Calculated properties

Calculations on BaCuPuTe3 (Cmcm) with r²SCAN+rVV10 yield a magnetic moment of 0.0 μ_B/atom.